Computed values

Na2In2GeS6 in Cc was studied in r2SCAN+rVV10, where its enthalpy of formation equals -0.92 eV/atom. Within r2SCAN+rVV10, C<sub>7</sub>H<sub>8</sub>N<sub>2</sub>O<sub>4</sub>S in #2 is found to have an enthalpy of formation of -0.25 eV/atom. Within r2SCAN, Nd<sub>2</sub>ThS<sub>5</sub> in #62 is found to have an enthalpy of formation of -2.37 eV/atom. Within r2SCAN+rVV10, C6H6LiNO4 in P21/c is found to have an enthalpy of formation of -0.58 eV/atom. Ti<sub>8</sub>Co<sub>2</sub>PdSb<sub>4</sub> in #121 was studied in r2SCAN, where its enthalpy of formation equals -0.53 eV/atom. Within r2SCAN, ZrTi2Ni2Pd2As4 in Pm is found to have an enthalpy of formation of -0.78 eV/atom. Within r2SCAN+rVV10, K<sub>3</sub>Ce<sub>2</sub>MgS<sub>6</sub> in #12 is found to have an enthalpy of formation of -1.91 eV/atom. Mo<sub>2</sub>CuGa<sub>5</sub> in #65 was studied in r2SCAN, where its enthalpy of formation equals -0.12 eV/atom. Within r2SCAN, MgPtNbO<sub>6</sub> in #102 is found to have an enthalpy of formation of -1.96 eV/atom. RbGeTe<sub>3</sub> in #2 was studied in r2SCAN+rVV10, where its enthalpy of formation equals -0.49 eV/atom. Within r2SCAN, BaRh<sub>2</sub>GeAs in #107 is found to have an enthalpy of formation of -0.89 eV/atom. Li<sub>2</sub>Ca<sub>2</sub>Si<sub>2</sub>O<sub>7</sub> in #178 was studied in r2SCAN, where its enthalpy of formation equals -3.05 eV/atom. Na<sub>3</sub>CuSb<sub>3</sub> in #12 was studied in r2SCAN+rVV10, where its enthalpy of formation equals -0.35 eV/atom. Within r2SCAN, Ba<sub>2</sub>TaMoN<sub>5</sub> in #36 is found to have an enthalpy of formation of -1.01 eV/atom. Within r2SCAN, Ti<sub>6</sub>Ga<sub>2</sub>As in #189 is found to have an enthalpy of formation of -0.62 eV/atom. Hg<sub>2</sub>CrF<sub>2</sub> in #127 was studied in r2SCAN+rVV10, where its enthalpy of formation equals -1.49 eV/atom.